Calculated properties

Calculations on a sheet of AlN with DFT (PBE) yield an electron affinity (EA) of 2.42 eV.

Calculations on Ge3As4 (P6_3/m) with PET-MAD-S 1.6 (machine-learned potential) yield a min. optical phonon freq. at Γ (imag. as negative) of -74.49 cm^-1.

With DFT-LDA, we obtain for FeBN2 (P-6m2) a density of electronic states g(E) within roughly 0.2 eV on either side of the Fermi level of 0.452 states/eV per atom and a Fermi-surface average of v_F of 3.058 10⁵ m/s.

Calculations on Sc2AlInN4 (Pmm2) (-2.4% biaxial strain in the (001) plane) with DFT (PBEsol) yield a hole conductivity effective mass (directional harmonic mean) of 0.594 m_0, an energy relative to the unstrained structure of 19.16 meV per atom and a mean biaxial stress (tension positive) of -11.84 GPa.

With DFT-LDA, we obtain for Sc2InN3 (P-3m1) a computed energy band gap of 0.93 eV.

With MACE-MPA-0+D3(BJ) (machine-learned potential), we obtain for PbSiN2 (P3m1) (biaxial ε_∥ = -0.5%, (0001) plane) an average volume per atom of 15.8 Å³/atom.

With HSE06 hybrid DFT, we obtain for CrBr2 (C2/m) (remark: not the ground state) a highest spin moment of any atom of 3.796 μ_B.

Calculations on monoclinic InSe (C2/m) (biaxial ε_∥ = +2.4%, (001) plane) with r²SCAN+rVV10 yield an energy relative to the unstrained structure of 6.219 meV per atom and a mean biaxial stress (tension positive) of 1.577 GPa.

Calculations on Si3Ge5 (P-43m) with GFN1-xTB (tight binding) yield a min. optical phonon freq. at Γ (imag. as negative) of 69.57 cm^-1.

Calculations on Ta2NbGe6 (C222) (biaxial ε_∥ = +1%, (010) plane) with DFT (PBEsol) yield an average volume per atom of 16.1 Å³/atom.

Calculations on TaRuRhAl (P4mm) with PET-OMat-S (machine-learned potential) yield a bulk modulus K of 210 GPa.

With DFT (PBE), we obtain for GaAlSb2 (Pmn2_1) an average volume per atom of 30.1 Å³/atom.